Computed values

We ran DD-r2SCANH on Ru on the Zn site in wurtzite ZnSe (1 in 18) (remark: doubtful) and found that its calculated largest energy gap near the Fermi level is 1.142 eV and its calculated highest occupied to lowest unoccupied eigenvalue gap is 1.142 eV. Experiment gives undoped ZnSe (wurtzite, P63mc) a band gap of 2.83 eV (300 K, direct).